Simulation summary

With r²SCAN+rVV10, we obtain for monoclinic Ni₂PtTe₆ (#12) an interband part of Im ε(ω) at a photon energy of 3 eV of 9.0 and an interband part of Im ε(ω) at a photon energy of 5 eV of 6.0. Calculations on tetragonal LaIrAuGe₂ (#129) with DFT-r2SCAN yield an interband part of Im ε(ω) at a photon energy of 0.5 eV of 48, an interband part of Im ε(ω) at a photon energy of 0.75 eV of 35, an interband part of Im ε(ω) at a photon energy of 1 eV of 28, an interband part of Im ε(ω) at a photon energy of 1.25 eV of 26, an interband part of Im ε(ω) at a photon energy of 1.5 eV of 18 and an interband part of Im ε(ω) at a photon energy of 2 eV of 11. Calculations on orthorhombic CaCoSi₃ (#65) with DFT-r2SCAN yield an interband part of Im ε(ω) at a photon energy of 0.5 eV of 49, an interband part of Im ε(ω) at a photon energy of 0.75 eV of 32, an interband part of Im ε(ω) at a photon energy of 1 eV of 20, an interband part of Im ε(ω) at a photon energy of 1.25 eV of 16, an interband part of Im ε(ω) at a photon energy of 1.5 eV of 12 and an interband part of Im ε(ω) at a photon energy of 2 eV of 8.4. With DFT-r2SCAN, we obtain for monoclinic PdZn₂ (#15) an interband part of Im ε(ω) at a photon energy of 0.5 eV of 30, an interband part of Im ε(ω) at a photon energy of 0.75 eV of 23, an interband part of Im ε(ω) at a photon energy of 1 eV of 22, an interband part of Im ε(ω) at a photon energy of 1.25 eV of 22, an interband part of Im ε(ω) at a photon energy of 1.5 eV of 23 and an interband part of Im ε(ω) at a photon energy of 2 eV of 18. With DFT-r2SCAN, we obtain for tetragonal MnFeGa (#107) an interband part of Im ε(ω) at a photon energy of 0.5 eV of 25, an interband part of Im ε(ω) at a photon energy of 0.75 eV of 19, an interband part of Im ε(ω) at a photon energy of 1 eV of 22, an interband part of Im ε(ω) at a photon energy of 1.25 eV of 20, an interband part of Im ε(ω) at a photon energy of 1.5 eV of 15 and an interband part of Im ε(ω) at a photon energy of 2 eV of 15. Calculations on tetragonal ZrNb₂ (#139) with DFT-r2SCAN yield an interband part of Im ε(ω) at a photon energy of 3 eV of 16 and an interband part of Im ε(ω) at a photon energy of 5 eV of 14. With DFT-r2SCAN, we obtain for monoclinic Y₄RuAu (#15) an interband part of Im ε(ω) at a photon energy of 3 eV of 12 and an interband part of Im ε(ω) at a photon energy of 5 eV of 6.6. With DFT-r2SCAN, we obtain for orthorhombic ordered Ta₀.₅Nb₀.₅Pd₂ (#47) an interband part of Im ε(ω) at a photon energy of 0.5 eV of 32, an interband part of Im ε(ω) at a photon energy of 0.75 eV of 25, an interband part of Im ε(ω) at a photon energy of 1 eV of 23, an interband part of Im ε(ω) at a photon energy of 1.25 eV of 27, an interband part of Im ε(ω) at a photon energy of 1.5 eV of 23 and an interband part of Im ε(ω) at a photon energy of 2 eV of 21.